clean Si(100)-p(2×2) buckled-dimer surface after addition of 13.5 F atoms per nm², recoil ejection of SiF3 from the surface, SiF3 group with 1 Si–Si back-bond and its Si at 1.24 Å below the outermost atom, launched as a whole along the outward normal, 1.18 nm² surface cell, T = 0 K by RPBE on r²SCAN geometries (remark: the same calculation in r2SCAN missed its lab check on differences between elements' cohesive energies) => energy cost of removing a neutral SiF3 group with both fragment and surface held rigid 2.25 eV
hydroxylated monoclinic HfO2(-111), with 2.3 terminal OH and 2.3 bridging OH per nm², then modified (OH replaced by Cl: 3.1 per nm²), recoil ejection of Cl from the surface, kick along the outward normal to the Cl atom, which has 2 Cl-Hf bonds to the surface and lies 0.28 Å below the highest atom, 1.31 nm² cell at 0 K by r2SCAN (remark: not checked against measurements) => unrelaxed binding energy of Cl (cost of removal as a neutral atom, all atoms fixed) 5.69 eV
Si0.5Ge0.5(100), with OH on each dimer's Si and H on its Ge, on alternate sides of the row, recoil ejection of H from the surface, 1.22 nm² slab at 0 K, outermost H launched along the outward normal, 1 bond to substrate O by PBEsol on r²SCAN geometries (remark: not checked against measurements) => unrelaxed binding energy of H (cost of removal as a neutral atom, all atoms fixed) 4.32 eV